First-principles data

BaMnTe₂ (space group No. 62)
functional: r2SCAN
inverse absorption coefficient α⁻¹ at 30.4 nm from time-dependent density functional theory: 68.1 nm
inverse absorption coefficient α⁻¹ at 58.4 nm from time-dependent density functional theory: 15.0 nm
reflectivity at 30.4 nm (TDDFT): 0.11 %
reflectivity at 58.4 nm (TDDFT): 4.7 %

NbV₂P (space group No. 63)
functional: r2SCAN
inverse absorption coefficient α⁻¹ at 30.4 nm from time-dependent density functional theory: 11.7 nm
inverse absorption coefficient α⁻¹ at 58.4 nm from time-dependent density functional theory: 10.1 nm
reflectivity at 30.4 nm (TDDFT): 1.12 %
reflectivity at 58.4 nm (TDDFT): 32.4 %

Mn₄RhS₈ (space group No. 12)
functional: r2SCAN
inverse absorption coefficient α⁻¹ at 30.4 nm from time-dependent density functional theory: 51.9 nm
inverse absorption coefficient α⁻¹ at 58.4 nm from time-dependent density functional theory: 9.6 nm
reflectivity at 30.4 nm (TDDFT): 0.33 %
reflectivity at 58.4 nm (TDDFT): 22.3 %

VMoAs₂ (space group No. 26)
functional: r2SCAN
inverse absorption coefficient α⁻¹ at 30.4 nm from time-dependent density functional theory: 19.8 nm
inverse absorption coefficient α⁻¹ at 58.4 nm from time-dependent density functional theory: 12.4 nm
reflectivity at 30.4 nm (TDDFT): 0.37 %
reflectivity at 58.4 nm (TDDFT): 27.1 %

CaRu₂SiC (space group No. 63)
functional: r2SCAN
inverse absorption coefficient α⁻¹ at 30.4 nm from time-dependent density functional theory: 18.6 nm
inverse absorption coefficient α⁻¹ at 58.4 nm from time-dependent density functional theory: 12.2 nm
reflectivity at 30.4 nm (TDDFT): 1.47 %
reflectivity at 58.4 nm (TDDFT): 6.9 %
ratio of the absorption depth at 30.4 nm to that at 58.4 nm: 1.52

tetragonal ruthenium sesquisilicide (space group No. 116)
functional: r2SCAN
inverse absorption coefficient α⁻¹ at 30.4 nm from time-dependent density functional theory: 27.2 nm
inverse absorption coefficient α⁻¹ at 58.4 nm from time-dependent density functional theory: 10.8 nm
reflectivity at 30.4 nm (TDDFT): 0.70 %
reflectivity at 58.4 nm (TDDFT): 27.3 %

olivine-type Mn2SiS4 (space group Pnma)
functional: r2SCAN
inverse absorption coefficient α⁻¹ at 30.4 nm from time-dependent density functional theory: 94.5 nm
inverse absorption coefficient α⁻¹ at 58.4 nm from time-dependent density functional theory: 16.4 nm
reflectivity at 30.4 nm (TDDFT): 0.22 %
reflectivity at 58.4 nm (TDDFT): 11.1 %

CaMnO₃ (calcium manganite) (space group No. 62)
functional: r2SCAN
inverse absorption coefficient α⁻¹ at 30.4 nm from time-dependent density functional theory: 11.8 nm
inverse absorption coefficient α⁻¹ at 58.4 nm from time-dependent density functional theory: 6.2 nm
reflectivity at 30.4 nm (TDDFT): 2.67 %
reflectivity at 58.4 nm (TDDFT): 11.4 %

rutile iron(II) fluoride (space group No. 136)
functional: r2SCAN
inverse absorption coefficient α⁻¹ at 30.4 nm from time-dependent density functional theory: 13.7 nm
inverse absorption coefficient α⁻¹ at 58.4 nm from time-dependent density functional theory: 9.3 nm
reflectivity at 30.4 nm (TDDFT): 0.87 %
reflectivity at 58.4 nm (TDDFT): 5.7 %

CoRu (space group No. 51)
functional: r2SCAN
inverse absorption coefficient α⁻¹ at 30.4 nm from time-dependent density functional theory: 18.3 nm
inverse absorption coefficient α⁻¹ at 58.4 nm from time-dependent density functional theory: 4.9 nm
reflectivity at 30.4 nm (TDDFT): 1.16 %
reflectivity at 58.4 nm (TDDFT): 19.0 %

Rb₂RuO₄ (rubidium ruthenate) (space group No. 62)
functional: r2SCAN
inverse absorption coefficient α⁻¹ at 30.4 nm from time-dependent density functional theory: 25.5 nm
inverse absorption coefficient α⁻¹ at 58.4 nm from time-dependent density functional theory: 7.8 nm
reflectivity at 30.4 nm (TDDFT): 0.75 %
reflectivity at 58.4 nm (TDDFT): 7.6 %

antifluorite potassium sulfide
functional: r2SCAN
inverse absorption coefficient α⁻¹ at 30.4 nm from time-dependent density functional theory: 55.0 nm
inverse absorption coefficient α⁻¹ at 58.4 nm from time-dependent density functional theory: 14.9 nm
reflectivity at 30.4 nm (TDDFT): 0.55 %
reflectivity at 58.4 nm (TDDFT): 2.4 %

Al₂Si₂O₇ (space group No. 15)
functional: r2SCAN
inverse absorption coefficient α⁻¹ at 30.4 nm from time-dependent density functional theory: 20.9 nm
inverse absorption coefficient α⁻¹ at 58.4 nm from time-dependent density functional theory: 5.7 nm
reflectivity at 30.4 nm (TDDFT): 0.92 %
reflectivity at 58.4 nm (TDDFT): 18.7 %

MgAlSi (space group No. 62)
functional: r2SCAN
inverse absorption coefficient α⁻¹ at 30.4 nm from time-dependent density functional theory: 498.2 nm
inverse absorption coefficient α⁻¹ at 58.4 nm from time-dependent density functional theory: 178.7 nm
reflectivity at 30.4 nm (TDDFT): 0.08 %
reflectivity at 58.4 nm (TDDFT): 2.8 %
ratio of the absorption depth at 30.4 nm to that at 58.4 nm: 2.8

NiCoS4 (space group P21/c)
functional: r2SCAN
inverse absorption coefficient α⁻¹ at 30.4 nm from time-dependent density functional theory: 48.4 nm
inverse absorption coefficient α⁻¹ at 58.4 nm from time-dependent density functional theory: 8.4 nm
reflectivity at 30.4 nm (TDDFT): 0.48 %
reflectivity at 58.4 nm (TDDFT): 30.1 %

reedmergnerite (NaSi₃BO₈)
functional: r2SCAN
inverse absorption coefficient α⁻¹ at 30.4 nm from time-dependent density functional theory: 20.5 nm
inverse absorption coefficient α⁻¹ at 58.4 nm from time-dependent density functional theory: 7.4 nm
reflectivity at 30.4 nm (TDDFT): 0.73 %
reflectivity at 58.4 nm (TDDFT): 11.4 %

Fe₆Ge₂B (space group No. 189)
functional: r2SCAN
inverse absorption coefficient α⁻¹ at 30.4 nm from time-dependent density functional theory: 22.6 nm
inverse absorption coefficient α⁻¹ at 58.4 nm from time-dependent density functional theory: 9.6 nm
reflectivity at 30.4 nm (TDDFT): 0.60 %
reflectivity at 58.4 nm (TDDFT): 18.3 %

Ce₂CO (space group No. 141)
functional: r2SCAN
inverse absorption coefficient α⁻¹ at 30.4 nm from time-dependent density functional theory: 19.8 nm
inverse absorption coefficient α⁻¹ at 58.4 nm from time-dependent density functional theory: 9.6 nm
reflectivity at 30.4 nm (TDDFT): 2.21 %
reflectivity at 58.4 nm (TDDFT): 5.3 %

Mn₂Fe₅Al (space group No. 139)
functional: r2SCAN
inverse absorption coefficient α⁻¹ at 30.4 nm from time-dependent density functional theory: 27.0 nm
inverse absorption coefficient α⁻¹ at 58.4 nm from time-dependent density functional theory: 10.4 nm
reflectivity at 30.4 nm (TDDFT): 0.39 %
reflectivity at 58.4 nm (TDDFT): 9.3 %

Nb₅GaC₂ (space group No. 71)
functional: r2SCAN
inverse absorption coefficient α⁻¹ at 30.4 nm from time-dependent density functional theory: 5.6 nm
inverse absorption coefficient α⁻¹ at 58.4 nm from time-dependent density functional theory: 10.8 nm
reflectivity at 30.4 nm (TDDFT): 5.31 %
reflectivity at 58.4 nm (TDDFT): 18.2 %

CsCl-type GdRh
functional: r2SCAN
inverse absorption coefficient α⁻¹ at 30.4 nm from time-dependent density functional theory: 17.8 nm
inverse absorption coefficient α⁻¹ at 58.4 nm from time-dependent density functional theory: 13.9 nm
reflectivity at 30.4 nm (TDDFT): 1.54 %
reflectivity at 58.4 nm (TDDFT): 2.7 %

double perovskite LiLa₂RuO₆
functional: r2SCAN
inverse absorption coefficient α⁻¹ at 30.4 nm from time-dependent density functional theory: 18.2 nm
inverse absorption coefficient α⁻¹ at 58.4 nm from time-dependent density functional theory: 7.3 nm
reflectivity at 30.4 nm (TDDFT): 1.83 %
reflectivity at 58.4 nm (TDDFT): 8.5 %

RhV2S4 (space group C2/m)
functional: r2SCAN
inverse absorption coefficient α⁻¹ at 30.4 nm from time-dependent density functional theory: 36.4 nm
inverse absorption coefficient α⁻¹ at 58.4 nm from time-dependent density functional theory: 7.8 nm
reflectivity at 30.4 nm (TDDFT): 0.30 %
reflectivity at 58.4 nm (TDDFT): 27.1 %

GaCr₄Se₈ (space group No. 216)
functional: r2SCAN
inverse absorption coefficient α⁻¹ at 30.4 nm from time-dependent density functional theory: 122.9 nm
inverse absorption coefficient α⁻¹ at 58.4 nm from time-dependent density functional theory: 17.5 nm
reflectivity at 30.4 nm (TDDFT): 0.13 %
reflectivity at 58.4 nm (TDDFT): 9.1 %
ratio of the absorption depth at 30.4 nm to that at 58.4 nm: 7.0

K₂Ce₂S₅ (space group No. 64)
functional: r2SCAN
inverse absorption coefficient α⁻¹ at 30.4 nm from time-dependent density functional theory: 50.5 nm
inverse absorption coefficient α⁻¹ at 58.4 nm from time-dependent density functional theory: 12.4 nm
reflectivity at 30.4 nm (TDDFT): 0.83 %
reflectivity at 58.4 nm (TDDFT): 4.9 %

spinel zinc thioaluminate
functional: r2SCAN
inverse absorption coefficient α⁻¹ at 30.4 nm from time-dependent density functional theory: 114.8 nm
inverse absorption coefficient α⁻¹ at 58.4 nm from time-dependent density functional theory: 17.9 nm
reflectivity at 30.4 nm (TDDFT): 0.28 %
reflectivity at 58.4 nm (TDDFT): 11.5 %

coesite (SiO2) (space group C2/c)
functional: r2SCAN
inverse absorption coefficient α⁻¹ at 30.4 nm from time-dependent density functional theory: 20.6 nm
inverse absorption coefficient α⁻¹ at 58.4 nm from time-dependent density functional theory: 6.2 nm
reflectivity at 30.4 nm (TDDFT): 0.81 %
reflectivity at 58.4 nm (TDDFT): 15.0 %

Th₂CN (space group No. 166)
functional: r2SCAN
inverse absorption coefficient α⁻¹ at 30.4 nm from time-dependent density functional theory: 22.1 nm
inverse absorption coefficient α⁻¹ at 58.4 nm from time-dependent density functional theory: 8.0 nm
reflectivity at 30.4 nm (TDDFT): 2.16 %
reflectivity at 58.4 nm (TDDFT): 8.6 %

RuIr3O8 (space group Immm)
functional: r2SCAN
inverse absorption coefficient α⁻¹ at 30.4 nm from time-dependent density functional theory: 11.4 nm
inverse absorption coefficient α⁻¹ at 58.4 nm from time-dependent density functional theory: 6.4 nm
reflectivity at 30.4 nm (TDDFT): 2.24 %
reflectivity at 58.4 nm (TDDFT): 13.0 %

Y₂FeC₂ (space group No. 12)
functional: r2SCAN
inverse absorption coefficient α⁻¹ at 30.4 nm from time-dependent density functional theory: 17.3 nm
inverse absorption coefficient α⁻¹ at 58.4 nm from time-dependent density functional theory: 20.3 nm
reflectivity at 30.4 nm (TDDFT): 2.47 %
reflectivity at 58.4 nm (TDDFT): 1.8 %

zinc blende Ge₀.₅Si₀.₅ (space group No. 216)
functional: r2SCAN
inverse absorption coefficient α⁻¹ at 30.4 nm from time-dependent density functional theory: 104.8 nm
inverse absorption coefficient α⁻¹ at 58.4 nm from time-dependent density functional theory: 87.4 nm
reflectivity at 30.4 nm (TDDFT): 0.10 %
reflectivity at 58.4 nm (TDDFT): 4 %

rock-salt BaS (space group Fm-3m)
functional: r2SCAN
inverse absorption coefficient α⁻¹ at 30.4 nm from time-dependent density functional theory: 122.3 nm
inverse absorption coefficient α⁻¹ at 58.4 nm from time-dependent density functional theory: 7.9 nm
reflectivity at 30.4 nm (TDDFT): 0.48 %
reflectivity at 58.4 nm (TDDFT): 11.3 %